Simulation summary

[GGA-PBEsol] Mg4S2SeTe [P3m1]: lattice parameter along the a axis = 4.206 Å, lattice constant c = 13.49 Å, crystal density = 2.955 g/cc, mean NN distance = 2.514 Å, minimum first-shell distance around Mg = 2.441 Å, longest Mg bond length in the first coordination shell = 2.800 Å
[SCAN] AuTlCl4 [C2/m] (remark: doubtful: it includes the strain energy of another functional's geometry): formation enthalpy = -0.73 eV atom⁻¹
[PBEsol+DMFT] CrFe4Rh [F-43m], +1.5% (001) biaxial strain: largest lasting magnetic moment of any d shell in the paramagnetic regime = 1.671 Bohr magnetons, largest instantaneous d-shell magnetic moment = 2.759 Bohr magnetons, QP mass enhancement = 3.005
[HSE] IrIn2 [Fm-3m]: computed energy gap = 0.00 eV